{"compound": "clean W(110) vs. a-Si3N4 bearing 4.3 NH2/nm² and 4.3 NH/nm²", "system": "initial uptake of HfCl4 after the inhibitor (dimethylamino)dimethyl(octyl)silane (100 Pa; a layer with a one-molecule gap in each cell wherever it stays), under 10 Pa of precursor", "method": "transition-state theory on rev-vdW-DF2//r²SCAN+rVV10 (no better than guessing on published processes)", "remark": "this method missed its lab check on sticking probabilities; first steps on ideal surfaces, not a film's selectivity; one patch of a glass that a learned potential made; the slab has a lower form; this approach missed its lab check on selectivity; uptake on Si3N4 may be too high; uptake on W(110) may be too high", "log10 of the uptake rate on W(110) over that on Si3N4 (150 °C)": 0.0, "log10 of the uptake rate on W(110) over that on Si3N4 (250 °C)": 0.0, "log10 of the uptake rate on W(110) over that on Si3N4 (350 °C)": 0.0}